Calculations on the removal of one surface atom as GeF4(g) on Ge(100)-(2×1):Cl (one Cl on each dimer atom) with 4.7 Cl per nm² replaced by F (1.28 nm² supercell) with r²SCAN+rVV10 (remark: not checked against measurements; an upper bound) yield a removal energy at the easiest site found, with any ligands taken from the surface of 3.55 eV.